Calculated properties

* Re<sub>2</sub>Al (I4/mmm, no. 139), Al randomly substituted for Re, 6.2 per 100 lattice sites, or 9% of the Re sites: PBEsol typical spacing from one aluminum atom to the closest other aluminum atom 2.73 Å, typical nearest-neighbor distance from Al to Re 2.61 Å, typical spacing from one rhenium atom to the closest other rhenium atom 2.60 Å
* NiAl (Pm-3m, no. 221), vacancies created by randomly removing Al atoms, 6.1 per 100 lattice sites, or 12% of the Al sites: PBEsol typical spacing from one aluminum atom to the closest other aluminum atom 2.80 Å, typical nearest-neighbor distance from Al to Ni 2.43 Å, typical spacing from one nickel atom to the closest other nickel atom 2.76 Å